Simulation summary

When the reaction Ru(CH3CH(CH2)CH3)Cl(CO)3* → RuCl(CO)3* + CH3CH(CH2)CH3* on Al/Ru-terminated RuAl(110) is calculated with r2SCAN+rVV10//rev-vdW-DF2 (remark: the same calculation in rev-vdW-DF2 missed its lab check; a ligand is bound by another atom than usual; only an estimate, as no saddle converged; the slab's lower magnetic state isn't used), the intrinsic activation energy of the surface step, from the adsorbed reactant is 1.81 eV.
We ran HSE06 ΔSCF on r2SCAN+rVV10 geometries on an O atom (in C4H9O; bonded to C, and to Hf of the surface) of reacted tBuOH (split into C4H9O (on Hf) and H (on O)) on bare monoclinic HfO2(-111) (coverage 0.76 per nm²) (remark: its lab check passed, but had no case like this; other products may be lower) and found that its binding energy Eb of the oxygen 1s level with respect to the vacuum level of the surface without adsorbates (calibrated to one measured line) is 535.53 eV and its O 1s binding energy shift relative to the substrate peak is 0.04 eV.